At the PBEsol level, Fe substituting for Rh in Li3RhH4 in Cmcm (1 in 8) shows a net spin moment of the cell of 1 μB and a largest spin moment on one atom of 0.986 μB.